Computed values

WTiO₄ in I-4m2, no. 119, nitrogen replacing oxygen (NO) (next to 2 Ti and 1 W), dopant: N, 5% by GGA-PBEsol (remark: doubtful: the cell isn't fully relaxed) => average DOS within approximately ±0.4 eV of the Fermi level 0.282 states/eV per atom
L12 TiIr3 in Pm-3m by vdW-DF-C09 (remark: doubtful: it includes the strain energy of another functional's geometry) => formation enthalpy -0.74 eV atom⁻¹
CoSi₄ in P3₁21, no. 152, neutral cobalt vacancy (VCo), 30-atom supercell, Si-rich conditions by PET-OMAD-S (machine-learned potential) => E_f 1.95 eV
Ca₂ZnGa₆ in C2/m, no. 12 by GGA-PBEsol => lowest q = 0 optical phonon frequency ν_opt (minus sign if imaginary) 64.80 1/cm
Hägg carbide χ-Fe₅C₂, (0 0 1) surface plane, film thickness 7.3 Å by r²SCAN => average DOS within approximately ±0.2 eV of the Fermi level 0.489 states/eV per atom, DOS spin polarization near E_F -29.21 %, largest local spin magnetic moment μ_spin 2.952 Bohr magnetons
ZrPtNi2Pd2 in Imm2 by GGA-PBEsol (remark: doubtful: the cell and its end members may not have kept one structure) => ZrPtNi₄–ZrPtPd₄ mixing energy (F-43m endmembers as reference) 11.23 meV/atom
PdAu₂Al₆ in Immm, no. 71, (0 0 1) surface plane, film thickness 6.3 Å by optB86b-vdW (remark: doubtful) => average DOS within approximately ±0.2 eV of the Fermi level 0.449 states/eV per atom
Ga₇NP₃As₃ in Cm, no. 8, antimony replacing phosphorus (SbP) (site 2 of 3), on 1 of 9 sublattice sites by MACE-MPA-0+D3(BJ) (machine-learned potential) (remark: doubtful: the cells may differ in a second way, such as a distortion that only some of them made, so their differences needn't come from the stated change) => substitution energy 0.48 eV
CoNiCu₃Al₅ in P4mm, no. 99 by PET-OMat-S (machine-learned potential) => bulk modulus K 134 GPa
VTi3C3N in R3m, neutral C vacancy (site 1 of 3), 32-atom cell, from the pure elements by PET-OMat-S (machine-learned potential) => E_f 0.97 eV
IrBiSe in P2₁/c, no. 14, (0 0 1) surface plane, film thickness 9.5 Å by BEEF-vdW => ionization potential (IP) 4.76 eV
Lu5Ge3C in P63/mcm, neutral Ge-on-C antisite, 36-atom cell by r²SCAN => average DOS within approximately ±0.4 eV of the Fermi level 0.395 states/eV per atom